According to PBE0, tetragonal EuIr₂Si₂ [I4/mmm] has a spin magnetic moment μS on the europium atom of 6.85 μB.
According to DFT-PBEsol, cubic EuTiO₃ [Pm3̄m] has a spin magnetic moment μS on the europium atom of 6.60 μB.
According to r²SCAN+D4, cubic Eu [Im3̄m] has a spin magnetic moment μS on the europium atom of 7.28 μB. Experimentally, Eu (bcc, Im-3m) has an ordered moment of 5.9 μB (for Eu, neutron diffraction).